According to hybrid DFT (HSE06), an adatom of Te on free-standing monolayer 2H-WS2 (remark: not checked against measurements) has a neutral defect formation energy relative to bulk Te of 1.64 eV.